Calculated properties

r²SCAN+rVV10 predicts that the cesium palladium gold oxide Cs$_5$PdAuO$_2$ (No. 123) has a calculated SOC-corrected band gap of 0.00 eV.
r2SCAN gives the barium magnesium gold germanide Ba$_2$MgAu$_3$Ge$_4$ (No. 115) a calculated SOC-corrected band gap of 0.00 eV.
r²SCAN+rVV10 predicts that La$_2$Si$_2$I (No. 74) has a calculated SOC-corrected band gap of 0.00 eV.
r2SCAN predicts that the Mg-Rh-Pt compound Mg$_5$Rh$_4$Pt (No. 123) has a calculated SOC-corrected band gap of 0.00 eV.